Computed values

amorphous HfO<sub>2</sub> with 6.7 OH per nm², carrying the product of O-H* + WF<sub>6</sub> → O-WF<sub>5</sub>* + HF, H2 adsorbed, surface cell area 1.19 nm², p = 10 Pa by transition-state theory on rev-vdW-DF2//r²SCAN+rVV10 (remark: not checked against measurements; one patch of a glass that a learned potential made; the precursor's own reaction is doubtful) -> log10(equilibrium coverage) of the molecularly adsorbed species at 250 °C, as a fraction of sites and with reactions neglected -8.3
clean (100) surface of TiN, reaction [C11H19O2]* + Mo(CO)6 → [C11H19O2]Mo(CO)5* + CO at a full inhibitor layer of 2,2,6,6-tetramethyl-3,5-heptanedione (enol) (bound by Hthd → C11H19O2* + ½ H2; 1.7 per nm²), less one molecule per cell,, surface cell area 1.78 nm², p = 10 Pa by transition-state theory on optB88-vdW//r²SCAN+rVV10 (remark: not checked against measurements; a lower path may exist; from a constrained structure, not a true saddle; its electronic state is in doubt; the final products' energy is unknown; with estimated vibrations) -> log10(r<sub>net</sub> / s⁻¹) per site at 150 °C, competing reactions neglected -33.7, log10(r<sub>net</sub> / s⁻¹) per site at 250 °C, competing reactions neglected -25.6, log10(r<sub>net</sub> / s⁻¹) per site at 350 °C, competing reactions neglected -21.7